First-principles data

Q: What does HSE06 hybrid DFT give for LaSeF (lanthanum fluoride selenide) in P63/mmc, no. 194?
A: The magnetic moment is 0.00 μB per atom.

Task: estimate the HSE06 hybrid DFT result for AlCrS3 (aluminum chromium sulfide) in Cmc21, no. 36.
Answer: calculated least direct gap 2.45 eV

Task: estimate the DFT-LDA result for the (10-1) face of Au-Al compound AuAl in P21/m, no. 11.
Answer: surface energy 1.03 J/m²

Q: What does r2SCAN+U+rVV10 give for V6RuGaCu5O23 in P21, no. 4?
A: The largest atomic moment is 0.98 μB, the magnetisation is 0.00 T and the lead of parallel spins over the best other order is -3 meV per magnetic atom.

Task: estimate the r2SCAN meta-GGA result for the (11-29) face of Zr-W-Re compound Zr3WRe5 in R-3m, no. 166.
Answer: surface energy 3.02 J/m²

Task: estimate the r2SCAN meta-GGA result for RbK2VO4 in Pnma.
Answer: density 3.23 g/cm³, energy above competing phases -9 meV/atom and cohesive energy 4.67 eV/atom

Task: estimate the HSE06 hybrid DFT result for Mg26TiO27 (magnesium titanium oxide) in Fm-3m, no. 225.
Answer: calculated band gap 1.92 eV

Q: What does r2SCAN meta-GGA give for CaRhSi (calcium rhodium silicide) in Pnma, no. 62?
A: The magnetic moment is 0.00 μB per atom.

Task: estimate the r2SCAN meta-GGA result for Co9Ga8Sn2 in P4/mmm.
Answer: shear modulus 81 GPa and Young's modulus 207 GPa

Task: estimate the r2SCAN meta-GGA result for the (010) face of Y2SnSb (yttrium tin antimonide) in Cmcm, no. 63.
Answer: work function 4.08 eV

Task: estimate the r2SCAN meta-GGA result for the (102) face of Cu2S (copper(I) sulfide) in P43212, no. 96.
Answer: surface energy 0.37 J/m²

Q: What does HSE06 hybrid DFT give for Ti8Sn15MoO48 in Cmm2 (remark: the magnetic order is undecided)?
A: The magnetic moment is 0.03 μB per atom.